| Compound | Space group | Method | Effective mass of electrons [m_e] |
|---|---|---|---|
| triclinic C24H30N6O6S2 | P-1 | r2SCAN+rVV10 | 42.00 |
| TlCuTc2O8 | C2/m | r²SCAN | 1.50 |